Calculated properties

Within r2SCAN, diffusion of the interstitial H along the Σ3 (112)[1-10] symmetric tilt grain boundary in L12 Al3Sc (remark: not checked against measurements) is found to have a defect segregation energy with respect to bulk Al₃Sc (negative = bound) of -0.74 eV.